Simulation summary

HfO2/SiO2 on Si(001), added O atom (bonded to 2 Si at 1.61 to 1.62 Å with an angle of 152°; 1.4 Å into the amorphous SiO2 from the Si/SiO2 interface at the channel's upper face) at interstitial O (charge 0; 1.4 Å into the amorphous SiO2 from the Si/SiO2 interface at the channel's upper face) in a stack / hybrid DFT (HSE06) (remark: one small model of the interface; atoms move off their sites) / q_O (IAO, ground state) -0.91 e
transition state of the gas-phase silylation Pt(MeCp)(CH3)3 + SiHCl3 → Pt(SiCl3)(MeCp)(CH3)2 + CH4, singlet path / ωB97X-D3(BJ) / length of the forming H–C bond 1.89 Å / Mayer bond order of the developing hydrogen–carbon bond 0.21